According to transition-state theory on HSE06-D3(BJ)//r²SCAN+rVV10, MoCl5 adsorbed on a full inhibitor layer of trimethoxy(propyl)silane (bound by Si(nPr)(OMe)3 + H* → SiC5H13O2* + CH4O; 2.5 per nm²) on non-crystalline HfO₂ with 6.7 surface OH groups per square nanometer (1.19 nm² supercell, gas pressure 10 Pa) (remark: not checked against measurements; its electronic state is in doubt; one patch of a glass that a learned potential made; with estimated vibrations) has a log10 θeq of the intact molecule at 400 °C, neglecting reactions of -9.2.